Simulation summary

When the reaction MoHCp(CO)* → MoCp(CO)* + H* on Mo(110) is calculated with optB88-vdW//rev-vdW-DF2 (remark: the same calculation in rev-vdW-DF2 missed its lab check), the activation barrier from the adsorbed reactant is 0.40 eV.

When the reaction Rh(EtCp)(chd)* → Rh(chd)* + (EtCp)* on Rh(211) (chd: 1,3-cyclohexadiene) is calculated with optB88-vdW//rev-vdW-DF2 (remark: the same calculation in rev-vdW-DF2 missed its lab check; DFT didn't follow the whole path; the saddle is mainly another motion than the bond's breaking), the activation barrier from the adsorbed reactant is 0.09 eV and the energy of the transition state relative to the gas-phase reactant is -3.47 eV.